First-principles data

[PBEsol] tetragonal Ca2IrNiO6 in I4/m (remark: without LO-TO splitting): highest zone-center phonon = 671 cm-1
[PBEsol] tetragonal Ba2Cu2CoO2S2 in I4/mmm, at 6 GPa: magnetic moment = 0.2 μB/atom
[LDA] Ba2CoGa in R3m (remark: doubtful): mean Fermi velocity = 2.232 10⁵ m/s
[r2SCAN] FrRuF6 in R-3 (remark: doubtful: two programs disagree under PBEsol): formation energy = -2.4 eV/atom
[PBEsol] tetragonal SrRu2GeAs in I4mm, +3% biaxial strain in the (001) plane: lowest optical phonon at the zone centre (negative if imaginary) = 111.1 cm⁻¹
[PBEsol] tetragonal Ti3MoRh2 in P4/mmm: lowest optical phonon at the zone centre (negative if imaginary) = 89.07 cm⁻¹, resistivity from phonons at 300 K (in the basal plane) = 25.22 μΩ cm, resistivity from phonons at 300 K (along c) = 41.85 μΩ cm, electron-phonon coupling constant λ = 0.425, electrons' mean free path at 300 K = 5.422 nm
[r2SCAN+D3(BJ)] monoclinic Rb2SrCd2O4 in C2/m: electron effective mass = 0.43 m_e
[r2SCAN+SOC] TaNi in P4/nmm, +1.5% biaxial strain in the (001) plane: density of states within about 0.2 eV of the Fermi level = 0.521 states/eV per atom, mean Fermi velocity = 4.453 10⁵ m/s, energy relative to the unstrained cell = 6.266 meV/atom, mean in-plane stress, positive in tension = 4.655 GPa
[HSE06] trigonal CsKPtC2 in P3m1: calculated band gap = 1.9 eV
[TM] monoclinic YAgPb2S4 in P2/m: volume = 23 Å³/atom
[r2SCAN] monoclinic ordered In0.75Ga0.25Sb0.25P0.25As0.5 in Cm: density = 5.340 g/cm³, mean distance to the nearest neighbour = 2.554 Å, lattice constant a = 14.20 Å, lattice constant b = 4.282 Å, lattice constant c = 7.440 Å, β of the conventional cell = 99.78 °
[PBEsol] monoclinic CoPtCu10 in C2/m, at 1.5 GPa: lowest optical phonon at the zone centre (negative if imaginary) = 98.84 cm⁻¹
[PBEsol] cubic IrGa2 in Fm-3m (remark: without LO-TO splitting): highest zone-center phonon = 189 cm-1
[SOGGA11] Y3Zn2CdIn6 in C2/m, +1% uniaxial strain along [010]: density of states within about 0.4 eV of the Fermi level = 0.401 states/eV per atom, energy relative to the unstrained cell = 0.267 meV/atom, uniaxial stress, positive in tension = 0.798 GPa
[r2SCAN] tetragonal Ag2CuAl in P4/mmm: volume = 15 Å³/atom
[PBEsol] BeAg2GeS4 in I-4: formation energy = -0.5 eV/atom
[LDA] tetragonal VCo3Al2 in P4/mmm: volume = 11 Å³/atom
[AM05] cubic MgRuCuSi in F-43m: formation energy = -0.2 eV/atom
[PET-OMat-S (machine-learned potential)] SnPb2Si in R3m: shear modulus (Hill average) = 14.88 GPa, Young's modulus (Hill average) = 39.21 GPa, elastic constant C11 = 57.61 GPa, elastic constant C12 = 26.10 GPa, elastic constant C13 = 22.63 GPa, elastic constant C33 = 65.37 GPa
[PET-MAD-S 1.6 (machine-learned potential)] monoclinic ordered Mg0.8Hg0.2O in C2/m: shear modulus (Hill average) = 71.84 GPa, Young's modulus (Hill average) = 184.5 GPa, Poisson's ratio (Hill average) = 0.284, longitudinal speed of sound in a polycrystal = 6.293 km/s, transverse speed of sound in a polycrystal = 3.457 km/s, elastic Debye temperature = 525.0 K
[PBEsol0] trigonal BaZrN2O8 in P-3m1: calculated band gap = 5.5 eV
[PET-OMAD-S (machine-learned potential)] orthorhombic Pd3Pt5 in Amm2: volume = 15 Å³/atom
[r2SCAN] MnP-type WP, +4.5% biaxial strain in the (001) plane, other dimensions held: mean distance to the nearest neighbour = 2.489 Å, shortest distance from W to its first shell of neighbours = 2.489 Å, longest distance from W to its first shell of neighbours = 2.640 Å
[LDA] rhombohedral TlHCl2 in R-3m: elastic constant C44 = 0.01 GPa